Simulation summary

| Crystal | Space group | System | Theory | d_min(Mn–N), q = -1 [Å] | Δr(Mn) from the lattice site, q = -1 [Å] |
|---|---|---|---|---|---|
| YAl3N4 | Cm | Mn-on-Al substitution, atomically ordered alloy, substitution at the 2a Wyckoff site, 4 neighbouring N atoms, average site–N distance 1.95 Å | r2SCAN | 2.02 | 0.04 |